| compound | symmetry | system | theory | remark | ΔH_f [eV atom⁻¹] |
|---|---|---|---|---|---|
| Sn4TaS5Se5 | Cm | sheet, thickness 1 layer | MACE-MPA-0 (machine-learned potential) | doubtful: it includes the strain energy of another functional's geometry | -0.45 |
| NiScMg | Cmcm | - | r2SCAN | - | -0.32 |
| AgIr2Mg6 | P-3m1 | - | HSE06 | doubtful: it includes the strain energy of another functional's geometry | -0.29 |
| MgIn2AlSn2 | Ibam | - | PBEsol | - | -0.01 |
| Zn5Au6Mg | Immm | - | r2SCAN | - | -0.29 |
| Sc5Sb4Se | Immm | - | HSE06 | doubtful: it includes the strain energy of another functional's geometry | -1.27 |
| hexagonal Laves phase V2Ta | - | - | HSE06 | doubtful: it includes the strain energy of another functional's geometry | -0.19 |
| WZr2Ge2 | P4/mbm | - | HSE06 | doubtful: it includes the strain energy of another functional's geometry | -0.69 |